According to DFT (r2SCAN), Ca2CuAu (P21/m) has an average QTAIM charge of Ca of 1.35 e, an average QTAIM charge of Cu of -1.01 e and an average QTAIM charge of Au of -1.70 e.